DFT results

Task: estimate the r²SCAN result for tetragonal MgZrN2 in I41/amd, no. 141.
Answer: vibrational free energy (50 K) 68 meV/atom, vibrational free energy (100 K) 67 meV/atom, vibrational free energy (200 K) 60 meV/atom, vibrational free energy (298 K) 46 meV/atom, vibrational free energy (600 K) -32 meV/atom and vibrational free energy (1000 K) -192 meV/atom

Q: What does r²SCAN give for monoclinic Mn4RhS8 in C2/m, no. 12?
A: The rms displacement at 298 K (Mn, a) is 0.093 Å, the rms displacement at 298 K (Mn, b) is 0.080 Å, the rms displacement at 298 K (Mn, c) is 0.086 Å, the rms displacement at 298 K (Rh, a) is 0.073 Å, the rms displacement at 298 K (Rh, b) is 0.073 Å and the rms displacement at 298 K (Rh, c) is 0.074 Å.